{"compound": "Zr4GaC3", "space_group": "No. 194", "method": "HSE", "density of states within about 0.4 eV of the Fermi level [states/eV per atom]": 0.179}
{"compound": "(11-20)-oriented MgInVCl6 surface", "space_group": "No. 149", "system": "12.6 Å thick layer", "method": "optB88-vdW", "magnetic moment [μB/atom]": 0.22}
{"compound": "Zn3SSeTe", "space_group": "Pm", "system": "neutral S vacancy (site 2 of 2), 24-atom cell", "method": "HSE", "mean outward shift of the defect site's first shell of neighbours [Å]": -0.095, "largest shift of a host atom [Å]": 0.743}
{"compound": "IrPd2Sn4", "system": "(10-11) film, about 11 Å thick (on the ordered crystal's own axes)", "method": "GGA-PBEsol", "lattice constant a [Å]": 4.193, "lattice constant b [Å]": 19.11, "mean distance to the nearest neighbour [Å]": 2.662, "height between the outermost atoms [Å]": 9.148}